DFT results

| crystal | symmetry | case | method | remark | result |
|---|---|---|---|---|---|
| L12 AuTi<sub>3</sub> | - | - | HISS | without LO-TO splitting | top optical phonon 255 cm⁻¹ |
| RbAuF<sub>6</sub> | #166 | same cell size and shape as CsAuF<sub>6</sub> | hybrid DFT (HSE06) | - | theoretical smallest direct gap 4.731 eV |
| AlBN<sub>2</sub> | #115 | - | DFT-PBEsol | - | mean electron mass 0.43 electron masses |
| mercuric fluoride | #62 | uniaxially strained by +1% along [100] | DFT-PBEsol | without LO-TO splitting | top optical phonon 369 cm⁻¹ |
| CrW<sub>3</sub>Cu<sub>4</sub>Al<sub>4</sub> | #107 | - | DFT-PBEsol | - | longitudinal speed of sound in a polycrystal 5.354 km/s; transverse speed of sound in a polycrystal 2.831 km/s; elastic Debye temperature 394.8 K |
| In<sub>4</sub>GaP<sub>4</sub>Sb | #44 | - | DFT (r2SCAN) | - | energy of formation -0.32 eV per atom |
| ordered MgS<sub>0.25</sub>Te<sub>0.75</sub> | #160 | - | r²SCAN+SOC | doubtful: it includes the strain energy of another functional's geometry | energy of formation -1.15 eV per atom |
| SrCuSi | #187 | - | WC | - | density of states within about 0.2 eV of the Fermi level 0.564 states/eV per atom; mean Fermi velocity 5.163 10⁵ m/s; Drude plasma energy (mean over directions) 4.838 eV; Drude plasma energy (in the basal plane) 5.721 eV; Drude plasma energy (along c) 2.186 eV; resistivity times mean free path, ρλ (mean over directions) 13.71 10⁻¹⁶ Ω m² |